First-principles data

## monoclinic Y6SnAs2Te3 (space group C2/m)
r2SCAN+rVV10 results
imaginary part of the interband dielectric function at 0.5 eV: 8.0
imaginary part of the interband dielectric function at 0.75 eV: 4.0
imaginary part of the interband dielectric function at 1 eV: 3.5
imaginary part of the interband dielectric function at 1.25 eV: 5.7
imaginary part of the interband dielectric function at 1.5 eV: 6.9
imaginary part of the interband dielectric function at 2 eV: 7.5

## monoclinic intermetallic RhCu5 (space group C2/m)
DFT (r2SCAN) results
imaginary part of the interband dielectric function at 3 eV: 11
imaginary part of the interband dielectric function at 5 eV: 5.7

## BaMg2CoH8 (space group P-3m1)
DFT (r2SCAN) results
imaginary part of the interband dielectric function at 0.5 eV: 14
imaginary part of the interband dielectric function at 0.75 eV: 6.3
imaginary part of the interband dielectric function at 1 eV: 7.5
imaginary part of the interband dielectric function at 1.25 eV: 2.6
imaginary part of the interband dielectric function at 1.5 eV: 1.1
imaginary part of the interband dielectric function at 2 eV: 0.86

## tetragonal Zr5Ge2Sb (space group I4/mcm)
DFT (r2SCAN) results
imaginary part of the interband dielectric function at 0.5 eV: 71
imaginary part of the interband dielectric function at 0.75 eV: 33
imaginary part of the interband dielectric function at 1 eV: 24
imaginary part of the interband dielectric function at 1.25 eV: 20
imaginary part of the interband dielectric function at 1.5 eV: 18
imaginary part of the interband dielectric function at 2 eV: 16

## tetragonal intermetallic YAl2Sn (space group P4/mmm)
DFT (r2SCAN) results
imaginary part of the interband dielectric function at 0.5 eV: 67
imaginary part of the interband dielectric function at 0.75 eV: 39
imaginary part of the interband dielectric function at 1 eV: 28
imaginary part of the interband dielectric function at 1.25 eV: 23
imaginary part of the interband dielectric function at 1.5 eV: 22
imaginary part of the interband dielectric function at 2 eV: 24

## tetragonal intermetallic Sr2CaPd2 (space group P4/mbm)
DFT (r2SCAN) results
imaginary part of the interband dielectric function at 3 eV: 6.9
imaginary part of the interband dielectric function at 5 eV: 2.8

## orthorhombic intermetallic ZrCuAl (space group Imm2)
DFT (r2SCAN) results
imaginary part of the interband dielectric function at 0.5 eV: 44
imaginary part of the interband dielectric function at 0.75 eV: 36
imaginary part of the interband dielectric function at 1 eV: 31
imaginary part of the interband dielectric function at 1.25 eV: 21
imaginary part of the interband dielectric function at 1.5 eV: 20
imaginary part of the interband dielectric function at 2 eV: 15

## orthorhombic Na4Zn2GeSi (space group Amm2)
DFT (r2SCAN) results
imaginary part of the interband dielectric function at 0.5 eV: 1.5
imaginary part of the interband dielectric function at 0.75 eV: 1.9
imaginary part of the interband dielectric function at 1 eV: 3.1
imaginary part of the interband dielectric function at 1.25 eV: 3.5
imaginary part of the interband dielectric function at 1.5 eV: 9.0
imaginary part of the interband dielectric function at 2 eV: 16